| crystal | symmetry | theory | remark | result |
|---|---|---|---|---|
| YRuSi | P-6m2 | r2SCAN+SOC | - | density of states within about 0.2 eV of the Fermi level 0.716 states/eV per atom; mean Fermi velocity 3.881 10⁵ m/s |
| orthorhombic Ba2Y2AgAuSe2Te4 | Amm2, no. 38 | hybrid DFT (HSE06) | - | electron effective mass 0.51 m_e |
| cubic ZrIrCoAl | F-43m, no. 216 | vdW-DF2 | without LO-TO splitting | highest zone-center phonon 245 cm-1 |
| monoclinic NbPtS3Se | Pm, no. 6 | HSE06+D3(BJ) | - | computed band gap 0.00 eV |